Calculated properties

Ga8Ru3Sc3Zn (Pm-3m), far configuration by r2SCAN+SOC => near-Fermi-level density of states (DOS, window half-width ≈ 0.4 eV) 0.382 states/eV per atom
Hf2S4Se2Ta (P3m1), neutral Se antisite on the Ta site, periodic cell with 36 atoms by optB88-vdW => near-Fermi-level density of states (DOS, window half-width ≈ 0.4 eV) 0.231 states/eV per atom
Au3InMg2Y3 (Cm) by HSEsol => near-Fermi-level density of states (DOS, window half-width ≈ 0.4 eV) 0.536 states/eV per atom
LaYGe3 (C2/c), Lu substituting for Y, 1 in 6 by r²SCAN => near-Fermi-level density of states (DOS, window half-width ≈ 0.4 eV) 0.489 states/eV per atom